1. LiAsSe$_2$ in C2/m, (110) facet, slab thickness = 10.8 Å: DFT (r2SCAN) (remark: doubtful: the cells may differ in a second way, such as a distortion that only some of them made, so their differences needn't come from the stated change) E$_{vac}$ − E$_{CBM}$ 4.26 eV
2. anatase TiO2 in I41/amd, (100) surface, 7.5 Å film: HSEsol E$_{vac}$ − E$_{CBM}$ 4.46 eV [experiment: TiO2 (anatase, I41/amd): electron affinity = 3.9 eV]